DFT results

an isolated pair of neutral Cs and Lu atoms, lowest electronic state found, positive if the Lu end is positive / scalar-relativistic r2SCAN / dipole moment (0.4 Å apart) 0.66 D / dipole moment (0.45 Å apart) 3.81 D / dipole moment (0.5 Å apart) 6.78 D / dipole moment (0.6 Å apart) 0.38 D / dipole moment (0.7 Å apart) -4.23 D / dipole moment (0.8 Å apart) -4.69 D
gaseous Ag2(thd)2(PEt3)2, from the crystal with space group P-1, 2 formula units per primitive cell / rev-vdW-DF2 / dipole moment 4.12 D / mean Ag-O bond length 2.236 Å / mean Ag-P bond length 2.312 Å / mean Ag-Ag bond length 2.900 Å
pair of neutral Tc and In atoms in vacuum, sign convention: + for a positive In end, state: lowest found / scalar-relativistic r2SCAN / dipole moment (1.4 Å apart) -3.32 D / dipole moment (1.5 Å apart) -1.88 D / dipole moment (1.6 Å apart) -1.77 D / dipole moment (1.8 Å apart) -0.33 D / dipole moment (2 Å apart) -0.39 D / dipole moment (2.2 Å apart) -0.40 D
an isolated pair of neutral Kr and Ir atoms, lowest electronic state found, positive if the Ir end is positive / scalar-relativistic r2SCAN / dipole moment (1.4 Å apart) 0.27 D / dipole moment (1.5 Å apart) 0.07 D / dipole moment (1.6 Å apart) -0.20 D / dipole moment (1.8 Å apart) -0.28 D / dipole moment (2 Å apart) -0.93 D / dipole moment (2.2 Å apart) -1.48 D
gaseous MoCl4Br, name: bromotetrachloromolybdenum / ωB97M-V without VV10//ωB97X-D3(BJ) / dipole moment 0.96 D
pair of neutral P and Nb atoms in vacuum, sign convention: + for a positive Nb end, state: lowest found / scalar-relativistic r2SCAN / dipole moment (1.8 Å apart) 2.81 D / dipole moment (2 Å apart) 3.72 D
pair of neutral Ca and Hg atoms in vacuum, sign convention: + for a positive Hg end, state: lowest found / scalar-relativistic r2SCAN / dipole moment (0.7 Å apart) -3.06 D / dipole moment (0.8 Å apart) -2.64 D / dipole moment (0.9 Å apart) -3.01 D / dipole moment (1 Å apart) -3.83 D / dipole moment (1.1 Å apart) -4.77 D / dipole moment (1.2 Å apart) -5.62 D
gaseous [GaH2(NMe2)]2 / PBE0-D3(BJ) / dipole moment 0.04 D / HOMO energy -7.15 eV / calculated HOMO-LUMO gap 6.88 eV / zero-point energy 513.0 kJ/mol / standard entropy at 298 K 457 J/(mol K) / harmonic wavenumber of the strongest infrared band 1966 cm-1
gaseous Zn(CH3CH(CH3)O)(C2H5) / ωB97X-D3(BJ) / dipole moment 1.41 D
gaseous GaHCl, name: chlorohydridogallium / ωB97M-V without VV10//ωB97X-D3(BJ) / dipole moment 2.10 D
gaseous Cu(iPr-amd), iPr-amd: N,N'-diisopropylacetamidinate / PBE0-D3(BJ) / dipole moment 0.06 D / HOMO energy -5.20 eV / calculated HOMO-LUMO gap 3.66 eV / zero-point energy 638.2 kJ/mol / standard entropy at 298 K 501 J/(mol K)
gaseous As(CF3)2, name: bis(trifluoromethyl)arsenic / ωB97M-V without VV10//ωB97X-D3(BJ) / dipole moment 1.93 D
pair of neutral I and Ir atoms in vacuum, sign convention: + for a positive Ir end, state: lowest found / scalar-relativistic r2SCAN / dipole moment (0.9 Å apart) -4.11 D / dipole moment (1 Å apart) -2.74 D / dipole moment (1.1 Å apart) -1.27 D / dipole moment (1.2 Å apart) -1.51 D / dipole moment (1.3 Å apart) -0.74 D / dipole moment (1.4 Å apart) -0.25 D
gaseous WH2F2, name: difluorodihydridotungsten / ωB97M-V without VV10//ωB97X-D3(BJ) (remark: a ground state's spin is unsure) / dipole moment 0.09 D
gaseous SbEt3, name: triethylantimony / ωB97M-V without VV10//ωB97X-D3(BJ) / dipole moment 0.83 D
gaseous TeO2Br, name: bromodioxotellurium / ωB97M-V without VV10//ωB97X-D3(BJ) / dipole moment 2.95 D
gaseous Si(OEt)4, name: tetraethoxysilane (TEOS) / ωB97M-V without VV10//ωB97X-D3(BJ) / dipole moment 0.02 D
gaseous AlH3(NH2Me) / PBE0-D3(BJ) / dipole moment 5.40 D / HOMO energy -7.39 eV / calculated HOMO-LUMO gap 6.64 eV / zero-point energy 230.8 kJ/mol / standard entropy at 298 K 309 J/(mol K) / harmonic wavenumber of the strongest infrared band 1830 cm-1
gaseous Ta(iPr-famd)(NMe2)3(N3), from the crystal with space group P212121, 4 formula units per primitive cell / rev-vdW-DF2 / dipole moment 4.46 D / mean Ta-N bond length 2.104 Å
gaseous SiF3(NiPr2) / PBE0-D3(BJ) / dipole moment 3.24 D / HOMO energy -7.07 eV / calculated HOMO-LUMO gap 6.77 eV / zero-point energy 540.0 kJ/mol / standard entropy at 298 K 481 J/(mol K) / harmonic wavenumber of the strongest infrared band 945 cm-1
gaseous BH3(PH3), name: trihydrido(phosphine)boron / ωB97M-V without VV10//ωB97X-D3(BJ) / dipole moment 4.06 D
gaseous MoO2(acac)2, acac: acetylacetonate / PBE0-D3(BJ) / dipole moment 6.83 D / HOMO energy -7.16 eV / calculated HOMO-LUMO gap 5.05 eV / zero-point energy 611.3 kJ/mol / standard entropy at 298 K 600 J/(mol K)
gaseous tBu-amd, name: the neutral radical of the N,N'-di-tert-butylacetamidinato ligand / ωB97M-V without VV10//ωB97X-D3(BJ) / dipole moment 1.94 D
gaseous GeHMe2Cl, name: chlorodimethylgermane / ωB97M-V without VV10//ωB97X-D3(BJ) / dipole moment 2.74 D